Calculated properties

Bi6Hf9Te16 (P-1) | r2SCAN+rVV10 | mass density 8.20 g/cm3 | formation energy with respect to competing phases 40 meV/atom | E_coh 4.47 eV atom⁻¹ | N(EF) 0.27 per eV per atom
SrLuMgGa2S6F (P312) | r2SCAN+rVV10 | mass density 3.91 g/cm3 | formation energy with respect to competing phases 148 meV/atom | E_coh 4.59 eV atom⁻¹
Ag2Lu5Na3O10 (R-3m) | r²SCAN | mass density 7.77 g/cm3 | formation energy with respect to competing phases 8 meV/atom | E_coh 5.74 eV atom⁻¹
W4AgN6 (Pmm2) | r²SCAN | mass density 11.37 g/cm3 | formation energy with respect to competing phases 239 meV/atom | E_coh 6.04 eV atom⁻¹ | N(EF) 0.24 per eV per atom
Sn4Rh2MnRb3O14 (P-1) | r²SCAN | mass density 5.08 g/cm3 | formation energy with respect to competing phases 26 meV/atom | E_coh 4.57 eV atom⁻¹
AuAgBaGeS4 (C2) | r²SCAN | mass density 5.40 g/cm3 | E_coh 3.89 eV atom⁻¹
VCu2CsS4 (P222_1) | r2SCAN+rVV10 | mass density 3.51 g/cm3 | formation energy with respect to competing phases 31 meV/atom | E_coh 4.26 eV atom⁻¹
Zr3C2Sb (P63/mmc) | r²SCAN | mass density 7.11 g/cm3 | formation energy with respect to competing phases -13 meV/atom | E_coh 6.75 eV atom⁻¹ | N(EF) 0.36 per eV per atom
AlZr3Si2Se3 (P-4m2) | r²SCAN | mass density 5.78 g/cm3 | formation energy with respect to competing phases 27 meV/atom | E_coh 5.32 eV atom⁻¹ | N(EF) 0.17 per eV per atom
magnesite (MgCO3) (R-3c) | r²SCAN | mass density 3.02 g/cm3 | formation energy with respect to competing phases -150 meV/atom | E_coh 5.78 eV atom⁻¹ [measured: density 2958 kg/m³ (293 K), cohesive energy 2707.7 kJ/mol (298.15 K, atomisation enthalpy at 298 K)]
Pt3Ni2Mn (Pmmm) | r²SCAN | mass density 15.37 g/cm3 | formation energy with respect to competing phases 32 meV/atom | E_coh 5.25 eV atom⁻¹ | N(EF) 0.79 per eV per atom
C15 Co2Sc | r²SCAN | mass density 6.59 g/cm3 | formation energy with respect to competing phases -49 meV/atom | E_coh 4.77 eV atom⁻¹ | N(EF) 0.98 per eV per atom
HfAg2O3 (P31m) | r²SCAN | mass density 8.06 g/cm3 | formation energy with respect to competing phases 53 meV/atom | E_coh 5.36 eV atom⁻¹
Al2ZnNb (I-4m2) | r²SCAN | mass density 5.65 g/cm3 | E_coh 4.08 eV atom⁻¹ | N(EF) 0.352 per eV per atom
VTa2O6 (I4_1/amd) | HSE | mass density 7.47 g/cm3 | formation energy with respect to competing phases 92 meV/atom
Hf3Zn8Mg24Li4O40 (P1) | r²SCAN | mass density 4.98 g/cm3 | formation energy with respect to competing phases 67 meV/atom | E_coh 5.10 eV atom⁻¹
La3N4H3 (P2) | r²SCAN | mass density 5.29 g/cm3 | E_coh 4.87 eV atom⁻¹
VHgAgO4 (Fdd2) | r²SCAN | mass density 6.91 g/cm3 | formation energy with respect to competing phases 6 meV/atom | E_coh 4.21 eV atom⁻¹
WBAs (Cmcm) | r²SCAN | mass density 10.66 g/cm3 | E_coh 5.68 eV atom⁻¹ | N(EF) 0.307 per eV per atom
Cd3Sr3Si4O14 (P1) | r²SCAN | mass density 4.44 g/cm3 | E_coh 5.52 eV atom⁻¹
MgB2F8 (P-3m1) | r2SCAN+rVV10 | mass density 2.68 g/cm3 | formation energy with respect to competing phases -45 meV/atom | E_coh 5.27 eV atom⁻¹
Zr3GaN2 (P6_3/mmc) | r²SCAN | mass density 6.99 g/cm3 | formation energy with respect to competing phases 65 meV/atom | E_coh 6.39 eV atom⁻¹ | N(EF) 0.46 per eV per atom
Pr3Al3V2O12 (Ia-3d) | r²SCAN | mass density 5.42 g/cm3
InMg2LiO4 (Cmmm) | r2SCAN+rVV10 | mass density 4.87 g/cm3 | formation energy with respect to competing phases 41 meV/atom | E_coh 4.88 eV atom⁻¹
LaNiO4 (P-1) | r2SCAN+U | mass density 5.74 g/cm3
AlLiSiTeSe3 (P1) | r2SCAN+rVV10 | mass density 3.97 g/cm3 | formation energy with respect to competing phases 37 meV/atom | E_coh 3.77 eV atom⁻¹
Pt2AuAl (P4/mmm) | r²SCAN | mass density 16.66 g/cm3 | E_coh 5.25 eV atom⁻¹ | N(EF) 0.236 per eV per atom
Ta2CAs2 (P-3m1) | r²SCAN | mass density 9.97 g/cm3 | formation energy with respect to competing phases 192 meV/atom | E_coh 6.23 eV atom⁻¹ | N(EF) 0.49 per eV per atom
Ba24InSb7(BO3)8 (P-3m1) | r²SCAN | mass density 4.92 g/cm3 | formation energy with respect to competing phases 11 meV/atom | E_coh 5.41 eV atom⁻¹
Rh4Na2SiAs3 (P-4m2), spin polarization neglected | r²SCAN | mass density 6.90 g/cm3 | E_coh 4.27 eV atom⁻¹ | N(EF) 0.473 per eV per atom
RbTi4N5 (R-3m) | r²SCAN | mass density 5.18 g/cm3 | formation energy with respect to competing phases 37 meV/atom | E_coh 5.91 eV atom⁻¹ | N(EF) 0.23 per eV per atom
VSbO5 (P2/c) | r2SCAN+rVV10 | mass density 5.57 g/cm3 | E_coh 5.13 eV atom⁻¹